Simulation summary

Compound  Symmetry  System  Theory  Remark  Result
Sb2Te5  C2/m  free carriers (electrons)  r²SCAN + SOC  The undoped crystal's own electrons and holes change the coefficient by 10 μV/K or more up to 10¹⁹ per cm³ at 600 K and up to 10¹⁹ at 900 K, and the second set's often at heavier doping and lower temperature too. Those values hang on the gap, and on giving electrons and holes the same relaxation time. r2SCAN usually makes a gap too narrow. HSE06 gives these bands a gap of 0.49 eV  Seebeck coefficient α for a doping density of 1e+21/cm³ at 900 K -94 μV/K
La2O5Pd2  P42/m  positive charge carriers (holes)  HSE06 + SOC  The holes are so heavy that they may hop rather than move in bands, which the calculation assumes  Seebeck coefficient α for a doping density of 1e+18/cm³ at 900 K 820 μV/K; Seebeck coefficient α for a doping density of 1e+19/cm³ at 900 K 622 μV/K; Seebeck coefficient α for a doping density of 1e+20/cm³ at 900 K 424 μV/K; Seebeck coefficient α for a doping density of 1e+21/cm³ at 900 K 227 μV/K